Computed values

[PBE] rock-salt SnAs [Fm-3m], (111) surface: surface energy γ = 0.32 J m-2
[r2SCAN] Ru2Si [Pnma], (012)-oriented surface: surface energy γ = 2.49 J m-2
[r2SCAN] BaYSnS [Cmcm], (010)-oriented surface: surface energy γ = 0.35 J m-2
[PBE] CaBi2 [Cmcm], (010)-oriented surface: surface energy γ = 0.40 J m-2